Calculated properties

PBE gives Ta2Nb3CN4 (P3m1) a lattice constant a of 2.976 Å and a lattice constant c of 14.41 Å. PBE gives the (11-20) surface of Mg2PCl (P3m1) (5.9 Å film) an electron affinity of 3.8 eV. PET-MAD-S 1.6 (machine-learned potential) gives the (001) surface of WMo (Pmmm) (6.7 Å film) a surface energy of 3.3 J/m2. PBE predicts that a (010) slab of PdNiSi2 (Pmn21, No. 31) (d_slab = 10.9 Å) has a surface energy of 1.6 J/m2. PBEsol predicts that HfZrO4 (P21) has a volume of 11 Å³/atom. LDA gives the (010) surface of SnGeTe2 (Cm) (6.4 Å film) (remark: doubtful) a mean distance to the nearest neighbour of 2.743 Å. PBE predicts that a sheet of ordered HfTe1.5S1.5 (remark: doubtful) has a work function of 4.7 eV. PBEsol gives a (0001) slab of Ti3S4 (P63/m, No. 176) (d_slab = 8.4 Å) a density of states within about 0.2 eV of the Fermi level of 0.761 states/eV per atom. RPBE predicts that a Sb substitutional on Bi (Sb_Bi) (site 1 of 3) in Bi3V3N8 (Pm, No. 6) (on 1 of 6 sublattice sites) (remark: doubtful: it includes the strain energy of another functional's geometry) has a substitution energy of -0.3 eV. rev-vdW-DF2 gives TaMoTe4 (P-6m2, No. 187) a lattice constant a of 3.606 Å and a lattice constant c of 13.89 Å. PBE+D3(BJ) gives SnPtS2Se2 (Pm, No. 6) a lattice constant a of 5.339 Å, a lattice constant b of 3.725 Å, a lattice constant c of 6.408 Å, a density of 6.983 g/cm³, a mean distance to the nearest neighbour of 2.483 Å and a β of the conventional cell of 90.85 °. PBEsol predicts that Si4CGe3 (Amm2) has a lattice constant a of 3.711 Å, a lattice constant b of 7.472 Å and a lattice constant c of 10.54 Å.